DFT results

Q: What does DFT (LDA) give for Na8 O1 Se3 [#221] (remark: doubtful: it includes the strain energy of another functional's geometry)?
A: The energy of mixing from Na2Se and Na2O in the Fm-3m structure is 70.6 meV/atom.